When a F substitutional on O paired with a N substitutional on O in wurtzite zinc monoxide (lowest-energy structure taken separately for each charge) is calculated with DD-r2SCAN (remark: not checked against measurements), the lowest principal value of the elastic dipole (positive if it expands the crystal) (charge 0) is 4.5 eV, the middle principal value of the elastic dipole (positive if it expands the crystal) (charge 0) is 5.0 eV and the highest principal value of the elastic dipole (positive if it expands the crystal) (charge 0) is 5.6 eV.

When a N antisite on the Ga site in hexagonal gallium mononitride (total magnetization (μB): 0 for q = 0, 1 for q = -1, metastable minimum for q = 0) is calculated with HISS (remark: such values missed their lab check), the relaxation energy (charge 0, from the geometry of charge -1) is 0.99 eV, the Huang Rhys factor (charge 0, from the geometry of charge -1) is 24, the effective phonon energy (charge 0, along the 0/-1 configuration coordinate) is 37 meV, the relaxation energy (charge -1, from the geometry of charge 0) is 0.79 eV, the Huang Rhys factor (charge -1, from the geometry of charge 0) is 22 and the effective phonon energy (charge -1, along the 0/-1 configuration coordinate) is 31 meV.

We ran HSE06 on r2SCAN geometries on an In atom (bonded to 5 O at 2.04 to 2.28 Å) in amorphous oxide with a metal composition of In:Ga:Zn = 2:1:3 (non-defective cell, melt-quench realization 1) (remark: such values missed their lab check, which had only other elements; a learned potential made the glass) and found that its quadrupole coupling C_Q of ¹¹⁵In is -206 MHz.

When the reaction 39 NiSi(s) + Ni(iPr-dad)2(g) → 20 Ni2Si(s) + Si3N4(s) + 16 SiC(s) + 16 H2(g) (iPr-dad: 1,4-diisopropyl-1,4-diazabutadiene) is calculated with r2SCAN+rVV10//rev-vdW-DF2 (remark: this method missed its lab check, putting depositions too far uphill), the electronic reaction energy is -9.27 eV, the reaction free energy with each gas at 1 bar (200 °C) is -20.49 eV, the reaction free energy with each gas at 1 bar (300 °C) is -22.14 eV and the reaction free energy with each gas at 1 bar (400 °C) is -23.76 eV.

We ran PBE0-D3(BJ)//ωB97X-D3(BJ) on the gas-phase dissociative ionization e⁻ + cod → C8H11⁺ (SMILES [CH]1/C=C\CC/C=C\C1) + H + 2 e⁻ (parent molecule: 1,5-cyclooctadiene) and found that its thermochemical threshold energy at 0 K is 10.18 eV.

When the Mn + Ni system (two neutral atoms in free space) (for the lowest-energy unrestricted determinant found) is calculated with scalar-relativistic PBE0 (remark: unlike r2SCAN's), the net number of unpaired spins (0.5 Å apart) is 5 and the net number of unpaired spins (2 Å apart) is 7.

When the etch step (*N)2GeF2 + HF(g) + H2O(g) → (*N)GeF3···*NH + H2O(g) (HF adding across the Ge-N back bond, with H2O as the proton's relay; once the site has reacted with 1 HF; Ge in place of the reacting Si atom; the site also has a dative bond to *NH2) on β-Si3N4(0001) with 6.0 NH2 and 6.0 NH per nm² (1.50 nm² cell) is calculated with HSE06-D3(BJ)//r2SCAN+rVV10 (remark: not checked against measurements), the reaction energy (from the separated reactants to the separated products) is -0.41 eV, the reaction energy (from the separated reactants to the separated products, at the best site found) is -0.54 eV, the reaction energy (from the separated reactants to the adsorbed products, before desorption) is -0.97 eV and the desorption energy of the gaseous product is 0.56 eV.

We ran PBEsol (partly with r2SCAN force constants) + T-matrix and Boltzmann transport on a P substitutional on Zn in IGZO (ZnInGaO4) (R3m) (ordered cell, q = +3, no phonon-electron scattering, isotropic average) (remark: the same calculation in r2SCAN missed its lab check on dopants that give free carriers; the defect's scattering is probably a little low; the real, disordered material conducts heat much less well) and found that its threshold defect concentration (lowering the lattice thermal conductivity at 300 K by 10%) is 1.8e+19 cm⁻³ and its threshold defect concentration (lowering the lattice thermal conductivity at 300 K by 50%) is 3.5e+20 cm⁻³.

We ran r2SCAN+rVV10 on the reaction In-O + HF → In-F + H-O of one molecule with one In-O bond in In2O3 glass (at one 2.3 Å bond picked as typical, with the attacked In bonded to 7 O, and the leaving O to 4 In at angles of 99°, 107° and 121° to the bond, in the product) (remark: a learned potential made the glass; other bonds change too; the molecule falls apart with no barrier) and found that its Bader charge of the attacked In is 2.00 e, its Bader charge of the leaving O is -1.31 e, its Bader charge of the molecule's F is -0.81 e and its Bader charge of the transferred H is 0.66 e.

When a Ga atom (neighbours O at 1.88, 1.88 and 1.92 Å; H at 1.66 Å; nearest metal In at 2.96 Å; 1.66 Å from the defect) at an O vacancy holding one H (charge 0; as H on metal; the missing O was bonded to 2 In, 1 Ga and 1 Zn; nearest metals Ga at 1.9 Å, In at 2.4 Å, Zn at 2.5 Å, In at 2.6 Å and In at 3.6 Å) in amorphous In-Ga-Zn oxide (In:Ga:Zn = 3:2:1) is calculated with r²SCAN (remark: not checked against measurements; a learned potential made the glass; it may ionize in a larger cell; this method's Ga and In couplings were 30 to 70% too small in two measured radicals; the isotropic part lacks core polarization; this form is never the stable one in HSE06), the isotropic ⁶⁹Ga hyperfine coupling is -76.0 MHz, the principal ⁶⁹Ga hyperfine value (smallest in size) is -40.0 MHz, the principal ⁶⁹Ga hyperfine value (middle in size) is -91.0 MHz and the principal ⁶⁹Ga hyperfine value (largest in size) is -96.0 MHz.

We ran HSE06 on oxygen interstitial (O_i) in a-In-Ga-Zn-O with In:Ga:Zn = 1:1:2 (where, in charge state 0, a peroxide bond joins an O bound to Ga (1.94 Å) and Zn (1.98, 2.24 Å) with an O bound to Zn (2.09, 2.22 Å), E_F at the conduction band bottom, referenced to half the energy of O2) (remark: a learned potential made the glass; not checked against measurements, and a related check on crystals missed; one site in one model) and found that its formation energy (charge 0) is 0.86 eV and its formation energy (charge -2) is -1.36 eV.

When the gas-phase dissociation MoCl(CO)2⁻ → MoCl(CO)⁻ + CO is calculated with ωB97M-V//ωB97X-D3(BJ) (remark: not checked against measurements), the dissociation energy at 0 K is 2.14 eV.

When a Zn atom (bonded to 4 O; to 5 O without the defect; 2.39 Å from the defect) at an O vacancy holding one H (charge -1; as H on metal; the missing O was bonded to 2 In and 2 Zn; nearest metals Zn at 1.8 Å, In at 2.0 Å, In at 2.3 Å, Zn at 2.4 Å and Zn at 3.3 Å) in amorphous ternary oxide containing indium and zinc in a mole ratio of 1 to 3 is calculated with r²SCAN (remark: such values missed their lab check; a learned potential made the glass; it may ionize in a larger cell; metals trap two of the electrons, and in HSE06 such forms are almost never as stable as charge +1), the quadrupole coupling C_Q of ⁶⁷Zn is -25.4 MHz and the field-gradient asymmetry η is 0.44.

We ran PBEsol ΔSCF on r2SCAN+rVV10 geometries on a Ru atom (bonded to 4 C, and to 4 Mo of the surface) of intact adsorbed RuCp2 on clean (110) surface of molybdenum (adsorbed at an areal density of 0.89/nm²) (remark: its lab check passed, but had no case like this; partly dissociated, with a bond stretched by over 18%; its calibration, in a metal, may not carry over; less sure for a transition metal in a compound) and found that its core-level Ru 3d5/2 binding energy (from the Fermi level, calibrated to one measured line) is 279.49 eV.

When wurtzite AlN with Hf on 6.25% of the cation sites and compensating vacancies on 2.08% of the cation sites ((0001) film at +3% biaxial strain, one quasi-random Al44Hf3N48 cell) is calculated with r²SCAN (remark: the same calculation in r2SCAN+rVV10 missed its lab check), the optical permittivity perpendicular to c is 4.45 and the optical permittivity along c is 4.62.

We ran r2SCAN ΔSCF on r2SCAN+rVV10 geometries on a C atom (bonded to H and 2 C, and to Rh of the surface) of intact adsorbed hexafluoroacetylacetone (enol) on clean (111) surface of rhodium (adsorbed at an areal density of 1.01/nm²) (remark: its lab check passed, but had no case like this) and found that its core-level C 1s binding energy (from the Fermi level, calibrated to one measured line) is 284.35 eV.

We ran LAK on r2SCAN geometries on bulk SiGe (F-43m) in which 1.56% of the germanium sites are occupied by antimony (impurity density 3.7×10²⁰ cm⁻³) (periodically doped ordered alloy, neutral impurities, r2SCAN cell parameters from before doping, excluding SOC) (remark: not checked against measurements) and found that its Fermi level above the conduction band edge (undoped host with as many electrons in jellium) is 0.145 eV.

When the Mn + Ag system (two neutral atoms in free space) (pair energy minus the sum of the isolated-atom energies, lowest state found) is calculated with scalar-relativistic MP2 (remark: not checked against measurements), the interaction energy (0.7 Å apart) is 566.4 eV, the interaction energy (0.8 Å apart) is 330.0 eV, the interaction energy (0.9 Å apart) is 201.2 eV, the interaction energy (1 Å apart) is 126.5 eV, the interaction energy (1.1 Å apart) is 81.25 eV and the interaction energy (1.2 Å apart) is 53.18 eV.

When the gas-phase dissociative electron attachment e⁻ + SiMe(NH2) → SiMe⁻ + NH2 is calculated with B2GP-PLYP-D3(BJ)//ωB97X-D3(BJ) (remark: not checked against measurements), the thermochemical threshold energy at 0 K is 3.72 eV.

We ran r2SCAN + one-dimensional multiphonon theory with HSE06 coupling on a Te substitutional on O in monoclinic hafnium dioxide (P2_1/c) (at the O site with 3 Hf neighbors (average distance 2.08 Å), spin moment 1 μB in the +1 charge state and 0 μB in the 0 charge state) (remark: it has rearranged away from the named sites; one charge is never the lowest (negative U); other routes probably dominate; depends on where the coupling is taken; such values missed their lab check badly, and real capture can be far faster) and found that its direct multiphonon capture cross-section at 300 K (electron capture at charge +1) is 5.4e-20 cm².

We ran r2SCAN+rVV10 on Pt(MeCp)Me3 adsorbed on bare TiN(111), ending in Ti (molecularly adsorbed at 1.08 per nm²) (remark: partly dissociated, with a bond stretched by over 18%; the slab's magnetism is unchecked; the slab's magnetism is probably much exaggerated; at best metastable, as a reacted form is lower in r2SCAN+rVV10) and found that its shortest bond from adsorbate C to surface Ti is 2.06 Å, its shortest bond from adsorbate H to surface Ti is 2.00 Å, its largest change in Pt-C bond length on adsorption is 1.212 Å, its largest change in C-C bond length on adsorption is 0.113 Å and its largest change in C-H bond length on adsorption is 0.066 Å.

When a free-standing (0001) film of 3 cation layers cut from wurtzite (P63mc) AlN (2×2 cell, with 3 × (F⁻ added on the positive face and H⁺ added on the negative face) per 33 Å² cell) is calculated with HSE06 on r2SCAN+rVV10 geometries (remark: not checked against measurements), the surface energy (mean of both faces, relative to the crystal and free HF at 0 K) is -0.07 J/m2 and the energy relative to the bulk wurtzite (P63mc) phase and free HF at 0 K is -24.3 meV per cation.

When the gas-phase ion-pair formation e⁻ + Si2H5(NiPr2) → SiH2(NiPr2)⁺ + SiH3⁻ + e⁻ (parent molecule: (diisopropylamino)disilane) is calculated with B2GP-PLYP-D3(BJ)//ωB97X-D3(BJ) (remark: not checked against measurements), the thermochemical threshold energy at 0 K is 7.74 eV.

We ran scalar-relativistic Hartree-Fock on the Ti + Mo system (two neutral atoms in free space) (pair energy minus the sum of the isolated-atom energies, lowest state found) (remark: not checked against measurements) and found that its interaction energy (0.25 Å apart) is 9610.1 eV, its interaction energy (0.3 Å apart) is 6402.4 eV, its interaction energy (0.35 Å apart) is 4311.6 eV, its interaction energy (0.4 Å apart) is 2989.1 eV, its interaction energy (0.45 Å apart) is 2149.8 eV and its interaction energy (0.5 Å apart) is 1582.6 eV.